Calculated properties

## TaVAl (Imma), neutral V-on-Ta antisite, 36-atom cell
r2SCAN results
density of states within about 0.4 eV of the Fermi energy: 0.782 states/eV per atom